Calculated properties

## dissociation of adsorbed WBr₄ into adsorbed WBr₃ and Br on W(110)
RPBE//rev-vdW-DF2 results
remark: the barrier may be too low, as DFT didn't follow the whole path; a reactant or product has no intact minimum
transition-state energy relative to the adsorbed reactant: 0.13 eV

## HZO [Pc, #7], Hf-site Pt (Pt_{Hf}), M_tot = 1 μ_B at q = -1, M_tot = 0 μ_B at q = -2, metastable state at q = -2
DD-r2SCAN results
remark: one vibration describes it poorly; such barriers missed their lab check, and real ones can be far lower
Eb,n (classical, CC diagram, q = -1 before capture): 0.44 eV
Marcus barrier for electron capture in charge state -1: 0.32 eV

## gaseous Mo(CO)3(CNMe), name: tricarbonyl(methyl isocyanide)molybdenum
B2GP-PLYP-D3(BJ)//ωB97X-D3(BJ) results
IE_v: 7.59 eV

## dissociation of adsorbed SiCl₂OH into adsorbed SiCl₂ and OH on the Si-terminated (112) surface of tetragonal MoSi₂
optB88-vdW//rev-vdW-DF2 results
remark: the same calculation in rev-vdW-DF2 missed its lab check
transition-state energy relative to the adsorbed reactant: 0.05 eV

## bilayer α-In₂Se₃ with oppositely polarized layers (tetrahedral sides outward) in AbBcA BaCcB registry, 4 GPa pressure applied perpendicular to the layers, first letter is the lowest site, anion sites in capitals
rev-vdW-DF2 results
remark: not checked against measurements; a layer's own planes slip at some shifts, so it may keep its form only by symmetry
dipole potential step (upper vacuum relative to lower vacuum): 63.3 mV
in-plane rigid-layer mode frequency: 21.7 1/cm
layer-breathing mode (LBM) frequency for rigid layers: 38.1 1/cm
V_top − V_bottom (mean electrostatic potential at each layer's atoms): 63.4 mV

## gas-phase reaction Al(N(CH3)2)2(acac) → Al(N(CH3)2)2 + acac, acac: acetylacetonate
RPBE//PBE0-D3(BJ) results
remark: not checked against measurements
ΔrH(298 K): 472.4 kJ/mol

## (111) face of silicon in which each topmost atom carries one OH, C atom (in C3H9Si; bonded to 3 H and Si; one of 3 alike) of the adsorbed product of the step O-H* + SiMe3(NMe2) → O-SiMe3* + HNMe2, adsorbed at an areal density of 0.87/nm²
r2SCAN+rVV10 results
remark: an idealized termination; the product may have lower forms
C–H bond length: 1.09 Å
C–Si bond length: 1.86 Å
height h above the top non-H atom of the adsorbate-free slab: 2.2 Å

## zinc-blende GeSi, C interstitial (Cᵢ), an ordered alloy, charge +1, spin 1/2, about C2v symmetry, nucleus: Ge with 4 Si at 2.38 to 2.40 Å, 3.33 Å from the atom with the most spin, mean of 4 alike
PBEsol on HSE06 geometries results
remark: sensitive to the k-mesh; rough, as it's sensitive to the k-mesh; the isotropic part lacks core polarization
⁷³Ge isotropic HF parameter a: -4.77 MHz
anisotropic ⁷³Ge hyperfine coupling constant b (A∥ = a + 2b): -1.52 MHz

## aqueous-phase Si–N bond breaking by H₃PO₄ in silicon nitride modeled by the Si(NH₂)F₂-NHSiH₃ cluster, with 3 extra explicit water molecules and 1 M etchant, via an associative route
ωB97M-V/SMD//B3LYP-D4 results
remark: this method missed its lab check; probably overstates the barrier, as another protonated group would leave first; ωB97M-V's Si-N barriers are far below those from measured etch rates
gas-phase electronic contribution to ΔG‡ at 25 °C: 89.4 kJ/mol
implicit-solvent correction to the activation free energy at 25 °C: -33.4 kJ/mol
ΔZPE term of the free-energy barrier ΔG‡ at 25 °C: -10.1 kJ/mol
thermal enthalpy component of the free energy barrier at 25 °C: 3.5 kJ/mol
entropic barrier −TΔS‡ at 25 °C: -9.2 kJ/mol

## 6-atom Au cluster on the bare GaN(101̄0) surface, lowest-energy structure found, unreacted with the surface
rev-vdW-DF2 results
remark: the same calculation in r2SCAN+rVV10 missed its lab check; a larger cell may hold a lower, longer shape
Eb/n relative to isolated adatoms (positive = attractive): 0.80 eV
E_(N−1) + E1 − EN (adsorbed clusters and isolated adatom): 0.98 eV
E_form per atom (vs. bulk metal): 0.57 eV
E_bind per atom, free-atom reference (positive = stable): 2.80 eV
energy to split into supported clusters of 4 and 2 atoms: 0.55 eV
energy to split into supported clusters of 3 and 3 atoms: 1.10 eV

## gaseous GeHF2Cl⁻, doublet, anion of: chlorodifluorogermane
ωB97X-D3(BJ) results
Hirshfeld atomic spin population of hydrogen: 0.07
minimum F atomic spin population (Hirshfeld): 0.04
highest F Hirshfeld spin population: 0.11
Hirshfeld atomic spin population of chlorine: 0.20

## amorphous In-Ga-Zn oxide (In:Ga:Zn = 2:1:2), O atom (bonded to 3 In and 1 Ga; 2.63 Å from the defect) at an O vacancy holding two H (charge +2; as one H on metal and a hydroxyl; the missing O was bonded to 2 In and 2 Zn; nearest metals In at 2.2 Å, In at 2.6 Å, Zn at 2.7 Å, Zn at 3.0 Å and In at 3.8 Å)
HSE06 on r2SCAN geometries results
remark: such values missed their lab check; a learned potential made the glass; the structure isn't a minimum in HSE06
¹⁷O quadrupole coupling constant (C_Q): 3.03 MHz

## clean (0001) surface of ruthenium, I atom (bonded to C, and to 3 Ru of the surface) of intact adsorbed EtI, adsorbed at an areal density of 0.99/nm²
PBEsol ΔSCF on r2SCAN+rVV10 geometries results
remark: not checked against measurements; at best metastable, as a reacted form is lower
core-level I 3d5/2 binding-energy shift (relative to I bonded to C in gaseous EtI, after adding the adsorbate-free surface's work function): -0.60 eV

## bare NiSi(010), in the setting Pnma, whose b is the shortest axis, C atom (bonded to 3 H and C) of intact adsorbed acetic acid, coverage 0.89 per nm²
r2SCAN ΔSCF on r2SCAN+rVV10 geometries results
remark: not checked against measurements; the thin slab distorts; the surface is metastable, as it has a lower form; at best metastable, as a reacted form is lower
C 1s core-level shift relative to C bonded to 3 H and one C in gas-phase AcOH after adding the work function of the adsorbate-free surface: -2.14 eV
initial-state contribution to the C 1s core-level shift relative to C bonded to 3 H and C in gas-phase AcOH (work function of the adsorbate-free surface added): 0.00 eV
core-hole screening contribution to the C 1s XPS shift from C coordinated to 3 H and C in AcOH vapor with the pre-adsorption surface work function added: -2.14 eV

## gaseous SnH2(thf)⁻, doublet, in loosely held pieces, anion of: dihydrido(tetrahydrofuran)tin
ωB97X-D3(BJ) results
net Hirshfeld charge on the Sn atom: -0.50 e
Hirshfeld atomic spin population of tin: 0.91

## wurtzite zinc oxide [P6₃mc, #186], O-site N (N_{O}), charge 0, spin 1/2, about Cs symmetry, nucleus: Zn with 3 O at 1.95 to 1.99 Å and 1 N at 1.98 Å, 1.98 Å from the atom with the most spin, mean of 2 alike
r2SCAN on HSE06 geometries results
remark: its structure isn't quite that of the measured centre
⁶⁷Zn quadrupolar coupling constant CQ: 5.85 MHz
N↑ − N↓ in the atom's Voronoi cell: 0.037 electrons